Task: estimate the GGA-PBEsol result for wurtzite GeSi(112̄0) surface (slab thickness 11.9 Å, H-passivated).
Answer: ionization energy 4.48 eV

Task: estimate the PET-OMAD-S (machine-learned potential) result for In incorporated on the Ga sublattice (In_Ga) (next to 6 Ga, 2 Hf and 4 Ti) in Ga₄HfTi in I4̄m2 (1/16 substitution).
Answer: substitution energy 0.70 eV

Q: What does DFT-LDA give for Si incorporated on the Ge sublattice (Si_Ge) in B20 cobalt monogermanide in P2₁3 (1/16 substitution)?
A: The calculated gap between filled and empty levels is 0.000 eV.

Task: estimate the HSE06@PBE result for CO₈Si₃ in P4̄.
Answer: calculated band gap 8.26 eV

Task: estimate the MACE-MPA-0 (machine-learned potential) result for Lu3TaO7 in Cmcm.
Answer: volume 12.7 Å³/atom

Task: estimate the PBE+D3(BJ) result for AlAs₂Br₂Nb in Pm.
Answer: bulk modulus 21 GPa

Q: What does r2SCAN+D3(BJ) give for TaSnS4 in P2/m?
A: The lattice constant a is 5.777 Å, the lattice constant b is 3.530 Å, the lattice constant c is 6.451 Å, the density is 5.401 g/cm³, the mean distance to the nearest neighbour is 2.484 Å and the β of the conventional cell is 90.93 °.

Q: What does r²SCAN give for 4H-silver(0001) surface (d_slab = 16.5 Å)?
A: The work function is 4.37 eV.
As measured, Ag (Fm-3m) has a work function of 4.5 eV (approximate value).

Task: estimate the GGA-PBEsol result for γ′-AlCu₃(100) surface (d_slab = 4.2 Å).
Answer: work function 4.71 eV

Task: estimate the HSE06@PBE result for the (001) surface of rock-salt SrO in Fm-3m (7.7 Å film).
Answer: ionization energy 4.85 eV

Task: estimate the vdW-DF-C09 result for AlCu₂InO₄(010) surface in C2/m (d_slab = 6.1 Å).
Answer: calculated band gap 0.53 eV

Q: What does PBE+D3(BJ) give for a neutral S interstitial (Sᵢ) in SSb₂SeTe in R3m (calculated in a cell of 35 atoms)?
A: The largest shift of a host atom is 1.177 Å.

Q: What does HSE06@PBE give for an atomically thin sheet of As₄O₂SSe₃ (remark: doubtful)?
A: The electron affinity is 4.35 eV.

Q: What does GGA-PBE give for Ga₂N₃PSc₂ in I4/mmm?
A: The energy of formation is -0.66 eV/atom.

Q: What does WC give for Al4N3P in P3m1?
A: The density of states within about 0.4 eV of the Fermi level is 0.074 states/eV per atom.

Task: estimate the PET-OMat-S (machine-learned potential) result for B incorporated on the Si sublattice (B_Si) (site 2 of 2) in Ge₃N₈Si₃ in C2 (1/6 substitution).
Answer: substitution energy 2.50 eV

Task: estimate the MACE-MPA-0 (machine-learned potential) result for BeMnV in Ama2 (remark: without LO-TO splitting).
Answer: top optical phonon 610 cm-1

Task: estimate the HSE result for Ga incorporated on the Si sublattice (Ga_Si) in silicon carbide in I4̄m2 (-1.2% biaxial strain in the (001) plane, 1/16 doping) (remark: doubtful).
Answer: net spin moment of the cell 0.000 μB and largest spin moment on one atom 0.000 μB

Task: estimate the DFT-LDA result for the (001) surface of TiW2 in C2/m (9.0 Å film).
Answer: calculated band gap 0.00 eV

Q: What does r2SCAN+rVV10 give for Ni incorporated on the Co sublattice (Ni_Co) in CoGa₅Y in P4/mmm (1/4 substitution)?
A: The substitution energy is -0.23 eV.

Q: What does PET-MAD-S 1.6+D3(BJ) (machine-learned potential) give for hexagonal indium nitride(112̄0) surface (d_slab = 5.3 Å)?
A: The surface energy is 1.71 J/m2.

Q: What does r2SCAN+rVV10 give for L10 PdAu in P4/mmm?
A: The energy of mixing from Au and Pd in the Fm-3m structure is -97.29 meV/atom.

Task: estimate the optB88-vdW result for neutral antisite W on the Mo sublattice (W_Mo) in MoS₄W in P6̄m2 (24 atoms per supercell, pure elements as reference) (remark: doubtful: it includes the strain energy of another functional's geometry).
Answer: defect formation energy 0.07 eV

Task: estimate the GGA-PBEsol result for a neutral C interstitial in PtCuAl4 in R-3m (24-atom cell).
Answer: density of states within about 0.4 eV of the Fermi level 0.316 states/eV per atom